Computed values

r²SCAN gives cubic Ta$_3$Al$_3$C (tantalum aluminum carbide) (space group Fd$\bar{3}$m) a F$_{vib}$(50 K) of 52 meV per atom, a F$_{vib}$(100 K) of 50 meV per atom, a F$_{vib}$(200 K) of 37 meV per atom, a F$_{vib}$(298 K) of 16 meV per atom, a F$_{vib}$(600 K) of -88 meV per atom and a F$_{vib}$(1000 K) of -282 meV per atom. r²SCAN gives orthorhombic Cd$_4$OS$_3$ (space group Pmn2$_1$) a highest linear electro-optical (Pockels) coefficient of 0.82 pm/V, a max. electro-optic FOM (n³r) of 11.1 pm/V and a highest n³r normalized by the relative permittivity in the field direction of 1.08 pm/V. HSE06+SOC gives conduction-band electrons in triclinic BaAg$_2$SnSe$_3$S (space group P1) a S at carrier concentration 1e+18 cm⁻³ and T = 900 K of -490 uV/K, a S at carrier concentration 1e+19 cm⁻³ and T = 900 K of -300 uV/K, a S at carrier concentration 1e+20 cm⁻³ and T = 900 K of -144 uV/K and a S at carrier concentration 1e+21 cm⁻³ and T = 900 K of -77 uV/K. r²SCAN gives white tin (Sn) an α$_a$ (300 K) of 11.5 ×10⁻⁶ K⁻¹, a linear thermal expansion coefficient α$_b$ at 300 K of 11.5 ×10⁻⁶ K⁻¹ and a linear thermal expansion coefficient along the c axis at 300 K of 41.0 ×10⁻⁶ K⁻¹. Measurements on Sn (I41/amd) find a linear thermal expansion coefficient of 15.5 10⁻⁶/K (β, single crystal, in the basal plane, 293 K) and a linear thermal expansion coefficient of 30.5 10⁻⁶/K (β, single crystal, along c, 293 K). r²SCAN gives hexagonal intermetallic ScAl$_3$ (space group P6$_3$/mmc) a temperature coefficient of resistivity at 300 K of 0.39 % per K, a resistivity ρ at T = 77 K of 1.8 μΩ·cm, an electrical resistivity ρ at 300 K of a 8 nm wire oriented along the most favourable of the three axes of 31 μΩ·cm, a current-weighted average electron MFP ⟨ℓ⟩ at 300 K of 8.7 nm, a transport relaxation time τ$_{tr}$ (Drude model, 300 K) of 12 fs and an electron thermal conductivity k$_e$ at 300 K (WF law) of 44 W/(m K). r²SCAN gives monoclinic Na$_2$Ho$_2$B$_2$TeO$_{10}$ (space group P2$_1$/c) (600 K) a wavenumber below which modes carry 50% of the heat in a polycrystal with 100 nm grains of 62 cm-1 and a wavenumber below which modes carry 90% of the heat in a polycrystal with 100 nm grains of 417 cm-1. r²SCAN gives triclinic Bi$_2$MgTiO$_6$ (bismuth magnesium titanium oxide) (space group P1) an electron polaron coupling constant α of 1.83, an E$_b$ (electron polaron) of 93 meV, a polaronic electron mass of 0.54 m_e and a mean LO phonon frequency ω$_{LO}$ of 50 meV. r²SCAN predicts that hexagonal LaRu$_3$B$_2$ (lanthanum ruthenium boride) (space group P6/mmm) has an ω$_p$ of 4.5 eV, a ⟨v_F²⟩^(1/2) of 0.42 ×10⁶ m/s, a DOS at E$_F$ summed over both spin channels of 0.61 per eV per atom, a dimensionless electron–phonon coupling (EPC) strength λ of 0.68, a transport e-ph coupling strength (λ$_{tr}$) of 0.72 and a phonon energy at which the cumulative transport electron-phonon coupling reaches half its total of 16 meV.